Manganese substituting for gallium (Mn_Ga) in GaN (charge -1, spin 5/2, about C3v symmetry, nucleus: Ga with 4 N at 1.90 to 1.96 Å, 3.19 Å from the atom with the most spin, mean of 6 alike) was studied in hybrid DFT (HSE06), where its ⁶⁹Ga quadrupole coupling constant equals -13.0 MHz, its EFG asymmetry (V_xx − V_yy)/V_zz equals 0.25, its N↑ − N↓ in the atom's Voronoi cell equals 0.010 electrons, its s-orbital spin population in the atom's PAW sphere equals 0.002 electrons, its PAW-sphere p spin population of the atom equals 0.003 electrons and its N_d↑ − N_d↓ in the atom's PAW sphere equals 0.003 electrons.